Simulation summary

[DFT (PBEsol)] EuZn2PAs [P3m1, trigonal]: net spin moment = 1.40 μB per atom
[DFT (PBEsol)] L10 FeNi [P4/mmm], +2% biaxial strain in the (001) plane, other dimensions held: net spin moment = 1.64 μB per atom [observed: unstrained Fe0.5Ni0.5 (alloy, Fm-3m): saturation moment per atom = 1.56 μB (single crystal, 300 K, disordered, volume magnetization)]